Calculated properties

[PET-OMAD-S+D3(BJ) (machine-learned potential)] ordered Ga0.5Al0.5Sb (P-4m2), (100) face, 15.2 Å slab: surface energy per unit area = 0.83 J/m^2
[DFT-PBEsol] NiS (P-3m1), neutral S_Ni, supercell size: 36 atoms, chemical potential limit: Ni-rich (remark: doubtful: it includes the strain energy of another functional's geometry): ΔEf = 3.14 eV
[DFT-PBE] 3C-Ag, neutral C_i, supercell of 27 atoms: maximum change in position of a host atom = 0.097 Å
[SCAN] ordered In0.8Al0.2P0.8Sb0.2 (I-4) (remark: doubtful: it includes the strain energy of another functional's geometry): ΔHf = -0.37 eV per atom
[DFT (LDA)] Pt6GaSn (P4/mmm), neutral V_Pt (next to 8 Pt and 4 Sn), supercell of 32 atoms: density of states N(E) averaged over approximately EF ± 0.4 eV = 0.481 states/eV per atom
[PBE+D3] LaLuO3 (P3m1), (11-20) face, 5.6 Å slab: ionization energy = 3.90 eV
[PBE+D3(BJ)] TaMoS2Se2 (P-6m2), neutral Se_S, supercell of 24 atoms (remark: doubtful): density of states N(E) averaged over approximately EF ± 0.4 eV = 0.381 states/eV per atom
[rev-vdW-DF2] Al8Te2Se3S3 (Cm), sheet, 1 layer (remark: doubtful): ionization energy = 5.37 eV